CI4 [I-42m] was studied in HSE06+D3, where its calculated direct band gap equals 2.167 eV, its orientationally averaged effective hole mass (harmonic average) equals 1.314 m_e and its median optical transition energy equals 8.041 eV.

Within DFT-PBEsol, Rb2CaMgSb2 [P-4m2] (remark: without LO-TO splitting) is found to have an ω_max(Γ) of 219 cm⁻¹.

Within DFT-PBEsol, Ti2AgAl3 [P63/mmc] is found to have a calculated bandgap of 0.00 eV.

Within TASK, TaCo3B2 [P6/mmm] is found to have a calculated bandgap of 0.00 eV.

Sc4Co2Sn5 [C2/m] (on the lattice of Y4Co2Sn5) was studied in HSE12s, where its near-Fermi-level density of states (DOS, window half-width ≈ 0.4 eV) equals 0.393 states/eV per atom.

Within DD-RSH-CAM, CO2 [Pnma] (external pressure of 1 GPa) is found to have a calculated bandgap of 12.30 eV.

Fe2Pd3 [Cmcm] (up-up-down-down magnetic structure) was studied in DFT-PBEsol, where its near-Fermi-level density of states (DOS, window half-width ≈ 0.4 eV) equals 1.118 states/eV per atom, its largest on-site spin moment equals 2.931 Bohr magnetons and its relative energy ΔE (FM start = 0) equals 105.4 meV per Fe atom.

CrFe3Te4 [P-43m] (-3% biaxial strain in (001), no Poisson relaxation) was studied in DFT-PBEsol, where its total magnetic moment per atom equals 0.81 μB per atom.

Within DFT-HSE06, CsYbS2 [P63/mmc] (remark: 4f levels left out) is found to have a calculated direct band gap of 3.884 eV, a VRH shear modulus G of 28.27 GPa, a polycrystalline Young's modulus (Hill) of 70.50 GPa, a C11 of 86.40 GPa, a C12 of 27.15 GPa and a C13 of 24.14 GPa.

Within WC, ScAlO3 [P21/m] (remark: doubtful: it includes the strain energy of another functional's geometry) is found to have a formation energy per atom of -3.34 eV/atom.

CaSn2Bi2 [R-3m] (-1% biaxial strain in the (10-10) plane) was studied in DFT (LDA), where its cell volume per atom equals 30.1 Å^3/atom.

Within DFT-r2SCAN, Ba2IrPtSe6 [Fm-3m] (at 4 GPa) is found to have a calculated bandgap of 0.00 eV.